First-principles data

We ran r2SCAN meta-GGA on ThCo3Cu2 (Amm2) and found that its total magnetic moment per atom is 0.00 Bohr magnetons per atom.
We ran r2SCAN meta-GGA on LaYSi2O7 (C2) and found that its heat of formation is -3.47 eV per atom.
When LuAuO2 (P63/mmc) is calculated with HSE06 hybrid DFT, the heat of formation is -2.29 eV per atom.
When Eu2SiSe4 (I-42d) is calculated with r²SCAN+rVV10, the computed bandgap energy is 0.12 eV.
When La5As3Te (P63/mcm) is calculated with r2SCAN meta-GGA, the mean atomic volume is 28.9 Å³ per atom.
When IrB3S3 (R3m) is calculated with r2SCAN meta-GGA, the mean atomic volume is 12.2 Å³ per atom.
When V3CO3 (Pm-3m) is calculated with GGA-PBE, the mean atomic volume is 9.4 Å³ per atom.
When Gd2CdGe2 (P4/mbm) is calculated with r2SCAN meta-GGA, the mean atomic volume is 22.9 Å³ per atom.
We ran r²SCAN+rVV10 on Tl3W2Br9 (Cm) and found that its heat of formation is -0.71 eV per atom.
When LuCoB4 (Cmcm) is calculated with r2SCAN meta-GGA, the mean atomic volume is 8.9 Å³ per atom.
When V2WO6 (P-31m) is calculated with r2SCAN meta-GGA, the heat of formation is -2.52 eV per atom.
When NaSbO3 (Im-3) is calculated with r2SCAN meta-GGA, the total magnetic moment per atom is 0.00 Bohr magnetons per atom.